Crystal; Symmetry; System; Theory; Remark; Magnetic moment [μ_B/atom]
K₂MnHgCl₆; P1̄; -; DFT (PBEsol); not the ground state; 0.50
MnCoCdSi; P4mm; (110) surface, 7.8 Å film; DFT (PBEsol); -; 0.78